Computed values

β-tridymite SiO2 (space group P63/mmc) was studied in DFT-r2SCAN, where its ΔH$_{f}$ equals -3.04 eV per atom. In the lab, SiO2 (phase not stated) shows a formation enthalpy of -911 kJ/mol.

Within DFT-PBEsol, RuCo2Ni2Al5 (space group Amm2) is found to have a volume per atom of 11.9 Å³ per atom.

Within r2SCAN+rVV10, ordered Sc$_{2}$Hf$_{1.5}$Zr$_{1.5}$Co$_{2}$ (space group P-1) (remark: doubtful: it includes the strain energy of another functional's geometry) is found to have a ΔH$_{f}$ of -0.15 eV per atom.

Within DFT-HSE06, a cerium atom occupying a tungsten lattice site in hexagonal tungsten disilicide (1-in-9 replacement) is found to have a calculated energy gap between occupied and unoccupied states of 0.000 eV.

Within DFT-PBEsol, a silver atom occupying a palladium lattice site in La$_{2}$Pd$_{2}$O$_{5}$ (space group P4$_{2}$/m) (1-in-8 replacement) is found to have a total spin moment m$_{s}$ of the cell of 1 μ_B and a largest on-site spin moment of 0.307 μ_B.

Within GW (G0W0 from r2SCAN), Mg4SnSiO8 (space group P3m1) is found to have a calculated maximum bandgap in the neighbourhood of the Fermi energy of 5.739 eV and a calculated energy gap between occupied and unoccupied states of 5.739 eV.

A two-dimensional crystal of Ta$_{2}$W$_{2}$O$_{11}$ (space group R-3m) (1-layer slab) was studied in DFT-PBEsol (remark: doubtful: it includes the strain energy of another functional's geometry), where its ΔH$_{f}$ equals -2.52 eV per atom.

Ag$_{2}$Te$_{3}$ (space group Immm) was studied in r2SCAN+D3(BJ), where its calculated electronic band gap equals 0.00 eV.

A two-dimensional crystal of ordered HfS$_{1.2}$Se$_{0.8}$ (space group C2/m) (1-layer slab) was studied in r2SCAN+D3(BJ), where its cleavage energy equals 0.33 J/m^2.

TiAl$_{6}$ (space group C2/m) was studied in PET-MAD-S 1.6 (machine-learned potential), where its volume per atom equals 16.1 Å³ per atom.

Within r2SCAN+rVV10, a platinum atom occupying a nickel lattice site in Cr$_{2}$NiB$_{2}$ (space group Immm) (1-in-7 replacement) is found to have a N(E) within ~0.4 eV of E$_{F}$ of 0.603 states/eV per atom.

Within DFT-r2SCAN, Al substituting for Zn in RuRhZnSn (space group F-43m) (1 in 8) is found to have a substitution energy E$_{sub}$ of -1.22 eV.

Within DFT-HSE06, an antimony atom occupying an iridium lattice site (site 1 of 2) in Ir$_{2}$Si (space group Pnma) (1-in-16 replacement) is found to have a N(E) within ~0.4 eV of E$_{F}$ of 0.330 states/eV per atom.

A sulfur atom occupying a nitrogen lattice site in Al$_{3}$BNP$_{3}$ (space group Cm) (25% S-doped) was studied in DFT (LDA), where its calculated maximum bandgap in the neighbourhood of the Fermi energy equals 0.451 eV and its calculated energy gap between occupied and unoccupied states equals 0.000 eV.

tantalum diarsenide (TaAs$_{2}$) (space group I4/mmm) was studied in optB88-vdW, where its N(E) within ~0.2 eV of E$_{F}$ equals 0.458 states/eV per atom and its average electron speed at the Fermi level equals 8.846 10⁵ m/s.

the ordered In$_{0.2}$Al$_{0.8}$P$_{0.4}$As$_{0.6}$(010) surface (space group Cm) (6.0 Å slab) was studied in DFT-r2SCAN, where its E$_{vac}$ − E$_{CBM}$ equals 4.87 eV.

Within DFT-r2SCAN, the Zr$_{6}$N$_{5}$O(010) surface (space group C2/m) (4.8 Å slab) is found to have an average nearest-neighbor distance of 2.211 Å, a geometric slab thickness excluding atomic radii of 3.093 Å and a separation of the closest pair of atoms of 2.178 Å.

Within r2SCAN+D3(BJ), BiSeCl (space group P21/m) is found to have a bulk modulus of 21 GPa.

A sulfur atom occupying a selenium lattice site (site 1 of 4) in Zn$_{3}$In$_{2}$Se$_{6}$ (space group R3) (1-in-18 replacement) was studied in DFT-HSE06, where its calculated maximum bandgap in the neighbourhood of the Fermi energy equals 1.891 eV and its calculated energy gap between occupied and unoccupied states equals 1.891 eV.

Within TM, the Ca$_{3}$Zn$_{4}$(010) surface (space group Immm) (4.4 Å slab) is found to have an electron work function of 3.06 eV.

A neutral As-on-Ga antisite (next to 3 As and 1 Sb) in InGaAsSb (space group P1) (32-atom cell, from the pure elements) was studied in GAM (remark: doubtful: it includes the strain energy of another functional's geometry), where its formation energy E$_{f}$ equals 1.55 eV.

Within TM, Hf$_{3}$Ni$_{2}$Si$_{4}$ (space group C2/m) is found to have a N(E) within ~0.4 eV of E$_{F}$ of 0.364 states/eV per atom.

A neutral silicon vacancy in MgNiSi (space group I4/mmm) (30-atom supercell, elemental reference states) was studied in DFT-HSE06 (remark: doubtful: it includes the strain energy of another functional's geometry), where its formation energy E$_{f}$ equals 1.60 eV.

Within PBEsol+D4, the (110) surface of AmP (space group Fm-3m) (8.0 Å film) is found to have an electron work function of 3.22 eV.